At the rev-vdW-DF2 level, the band of the C-C stretch of CH bonded to two C and Hf (mixed with the skeletal bend at Hf bonded to five C and three N; the lower in wavenumber of 2 such; one mode per cell) at the reacting site after the step N-H* + HfCp(NMe2)3 → N-Hf(C5H5)(NMe2)2* + HNMe2 on β-Si3N4(0001) with NH2 and NH coverages of 6.0 and 6.0 nm⁻² (cell covering 1.5 square nanometres) (remark: not checked against measurements; the product may have lower forms) shows an integrated IR absorption intensity per cell, polarised along the surface normal of 0.1 km/mol.

At the rev-vdW-DF2 level, the band of the bend of OH bonded to two Hf and Mo (the higher in wavenumber of 2 such; one mode per cell) at the reacting site after the step Mo(CO)6 → Mo(CO)5* + CO on hydroxylated (-111) surface of monoclinic HfO2 with 2.3 terminal OH/nm² and 2.3 bridging OH/nm² (cell covering 1.3 square nanometres) (remark: not checked against measurements; the product may have lower forms) shows an integrated IR absorption intensity per cell, polarised along the surface normal of 12 km/mol.

At the r2SCAN+rVV10 level, the band of the scissor of GeH2 bonded to two Si (one mode per cell) at the reacting site before the step Cl* + H* → HCl(g) (with one atom from each of two neighbouring top atoms that aren't dimerised (SiH-Cl and GeH-H); each site atom also has an outer H) on (001) face of silicon (2×1 structure, rest of the surface covered with H) (cell covering 2.4 square nanometres) (remark: not checked against measurements; this method's intensities are noisy on Si and Ge, and weak ones by twofold or more) shows an integrated IR absorption intensity per cell, polarised along the surface normal of 14 km/mol.

According to GGA-PBEsol, the band of the Hf-O stretch of O bonded to Hf and Si (mixed with the O-Si stretch of SiH3 bonded to O; one mode per cell) at the reacting site after the step Hf-O-H* + SiH3(NiPr2) → Hf-O-SiH3* + HNiPr2 (earlier: HfCl4 binds at O-H and loses Cl as HCl, then H2O replaces the grafted group's Cl with OH, releasing HCl (three times)) on α-cristobalite SiO2(101) with 4.9 single silanols per nm² (1.6 nm² cell) (remark: not checked against measurements; the product may have lower forms; less sure, as it couples to atoms that were held; rough, from few k-points) has an IR band intensity per simulation cell (sum over both field directions parallel to the surface) of 13 km/mol.